Calculated properties

HSE06 gives a neutral P vacancy (5-fold site) in In2PSb (P-1) (36-atom cell, from the pure elements) (remark: doubtful: it includes the strain energy of another functional's geometry) a defect formation energy of 0.86 eV.
PBEsol gives a neutral Zn vacancy (site 3 of 3) in HfFe6Zn6 (C2/m) (26-atom cell, from the pure elements) (remark: doubtful: it relaxed to a cell whose proportions differ from the given one's by over 8%) a defect formation energy of 1.78 eV.
HSE06 predicts that a neutral silver vacancy (V$_{Ag}$) in Ti$_{4}$CoAg (P4/mmm) (24-atom host supercell, chemical potentials taken from the elemental phases) (remark: doubtful: it includes the strain energy of another functional's geometry) has a defect formation energy of 1.45 eV.
r2SCAN predicts that a neutral hydrogen interstitial (H$_{i}$) in Cs$_{2}$PdH$_{4}$ (P4$_{2}$/mnm) (28-atom host supercell, chemical potentials taken from the elemental phases) has a defect formation energy of 0.81 eV.